Calculated properties

K2Cu(SeO4)2 (P-1, No. 2) was studied in r2SCAN+U, where its nearest neighbours (Se–O) equals 1.63 Å, its nearest neighbours (Cu–O) equals 1.94 Å and its nearest neighbours (K–O) equals 2.69 Å.
Bi24V2O41 (P222, No. 16) was studied in r2SCAN meta-GGA, where its gap slope with pressure equals -51.2 meV/GPa, its theoretical gap slope with log volume equals 2.89 eV and its hydrostatic bulk modulus equals 56.5 GPa.
Within r2SCAN meta-GGA, CsPd2Hg (R-3m) is found to have an electrons per atom (filled shells, Cs 5p) of 6.0, a band centre from the Fermi level (filled shells, Cs 5p) of -9.80 eV, an electrons per atom (filled shells, Pd 4d) of 9.6, a band centre from the Fermi level (filled shells, Pd 4d) of -2.16 eV, an electrons per atom (filled shells, Hg 5d) of 9.9 and a band centre from the Fermi level (filled shells, Hg 5d) of -7.42 eV.
Within r2SCAN meta-GGA, SiO2 (Ama2, No. 40) is found to have a hole mass (along a) of 3.1 m_e, a hole mass (along c) of 5.8 m_e and a hole mass (along b) of 8.5 m_e.
Within r2SCAN meta-GGA, Cu2ZrSeS2 (C2/m) is found to have a gap slope with pressure of -38.8 meV/GPa, a theoretical gap slope with log volume of 2.20 eV, a theoretical least direct gap slope with log volume of 1.26 eV and a hydrostatic bulk modulus of 56.7 GPa.
Within r2SCAN meta-GGA, LaYRh4Ge4 (P4/mmm, No. 123) is found to have a unscreened plasma energy of free electrons of 3.82 eV, a least unscreened plasma energy over polarisations of 3.28 eV, a lowest plasmon of 14.36 eV, a sunlight absorbed by an opaque piece of 46 %, a daylight through a 10 nm film of 31 % and a width of hyperbolic range of 0.00 eV.
The 193Ir Mössbauer spectrum of Ca2IrAu3Ga4 (P-4m2, No. 115) was studied in r2SCAN meta-GGA, where its isomer shift against Ir metal (Ir) equals -0.56 mm/s.
Within r2SCAN meta-GGA, Co2Ni8Pd (C2/m, No. 12) is found to have a states at the Fermi level of 0.99 per eV per atom.